Calculated properties

HSE06 on r2SCAN+rVV10 geometries run on 180° ferroelectric domain wall parallel to (010) in the polar orthorhombic (Pca2_1) phase of Hf₀.₈₇₅Ce₀.₁₂₅O₂, same tetragonal pattern on both sides, polar layers in registry, one random alloy configuration, 216-site supercell (remark: not checked against measurements) finished: domain wall energy per unit area = 265 mJ/m², mean barrier for the wall to move one step, held flat (with oxygen staying in its cation tetrahedron) = 38 mJ/m²
HSE06 on r2SCAN+rVV10 geometries run on 180° ferroelectric domain wall parallel to (010) in the polar orthorhombic (Pca2_1) phase of ZrO₂, wall preserving the tetragonal pattern but offsetting the polar layers by half a cell, Δa/a = +3% and Δb/b = 0% at right angles to the polar axis (remark: not checked against measurements) finished: domain wall energy per unit area = 180 mJ/m²
r2SCAN+rVV10 run on 180° ferroelectric domain wall lying in the (314̄0) plane of wurtzite ZnO, at -2% biaxial strain transverse to the polar axis, IDB* domain wall, kink-to-kink distance 3½ cells, step carried by the kinks already present (remark: not checked against measurements) finished: domain wall energy per unit area = 234.3 mJ/m², Peierls barrier of the domain wall per unit area = 86.2 mJ/m², critical field for barrierless motion of the entire domain wall at 0 K = 21 MV/cm, ΔP (across the wall) = 188.6 μC/cm²
r2SCAN+rVV10 run on 180° ferroelectric domain wall lying in the (112̄0) plane of wurtzite Zn₀.₉₁₇Cd₀.₀₈₃O, armchair-type inversion domain boundary, one disorder realization with 240 sites (remark: not checked against measurements) finished: domain wall energy per unit area = 202 mJ/m², mean ΔE_DW,mig (flat wall, single step) = 131 mJ/m²